Calculated properties

Formula & Symmetry & System & Functional & Remark & Core-level Li 1s binding-energy shift (relative to Li on Ga's site at charge -2) [eV] \\
\hline
wurtzite GaN & P63mc & Li on Ga's site next to O on N's site, charge -1, atom: Li with 3 N at 2.00 to 2.01 Å and 1 O at 2.12 Å, part of the defect & PBEsol ΔSCF on r2SCAN geometries & such values missed their lab check, which had only other elements & 0.90 \\
beta-gallium(III) oxide & - & gallium-site lithium complexed with gallium-site lithium, charge 0, on the Ga site with 4 O at 1.84 to 1.87 Å, atom: Li with 4 O at 1.85 to 2.05 Å, part of the defect & PBEsol ΔSCF on r2SCAN geometries & such values missed their lab check, which had only other elements & 1.24 \\